First-principles data

We ran r2SCAN+D3(BJ)-ATM on a (001)-oriented monoclinic SrCuInS3 surface (space group No. 11) (film 8.1 angstroms in thickness) and found that its E_surf is 0.56 J m-2.
We ran MACE-MPA-0 (machine-learned potential) on the (010) surface of MgZr3Pt2PdAl2 (space group Amm2) (12.4 Å film) and found that its E_surf is 1.83 J m-2.
When orthorhombic Bi3InTe6 (space group No. 36) is calculated with SCAN+rVV10 (remark: doubtful: it includes the strain energy of another functional's geometry), the E_form is -0.07 eV atom⁻¹.
We ran r2SCAN+rVV10 on neutral carbon at an interstitial site in tetragonal HfPt2Ag (space group No. 123) (32 atoms per supercell, pure elements as reference) (remark: doubtful: it includes the strain energy of another functional's geometry) and found that its formation energy is 2.30 eV.
We ran vdW-DF-C09 on orthorhombic LaIrAl2 (space group No. 63) and found that its electronic DOS in a window of about ±0.2 eV centered on the Fermi energy is 0.698 states/eV per atom.
When the (010) facet of orthorhombic dicesium selenide (Cs2Se) (space group No. 43) (film 19.2 angstroms in thickness) is calculated with DFT-r2SCAN, the E_surf is 0.09 J m-2.
When a niobium dopant on a zirconium site in orthorhombic ZrPdSi (space group No. 62) (1 out of 8) is calculated with DFT-HSE06, the computed HOMO-LUMO gap is 0.000 eV.
When Bi substituting for Ir in Sc2Ir2O7 (space group Fd-3m) (1 in 8) is calculated with DFT-r2SCAN, the electronic DOS in a window of about ±0.4 eV centered on the Fermi energy is 0.359 states/eV per atom.
We ran r2SCANh on As substituting for N (next to 2 Si and 2 Sn) in Sn3GeSi2N8 (space group R3m) (1 in 16) (remark: doubtful) and found that its computed widest gap in the density of states around E_F is 0.515 eV and its computed HOMO-LUMO gap is 0.515 eV.
When perovskite SrHfS3 (space group Pnma) is calculated with r2SCAN+D3(BJ)+SOC, the computed electronic band gap is 1.69 eV.
When a (100)-oriented monoclinic K2ThAu2Te4 surface (space group No. 12) (film 8.1 angstroms in thickness) is calculated with DFT-r2SCAN, the valence band maximum below the vacuum level is 4.46 eV.
We ran DFT-r2SCAN on monoclinic ordered Mg0.5Cd0.5Zn2P2 (space group No. 12) and found that its volume is 17.7 Å³/atom.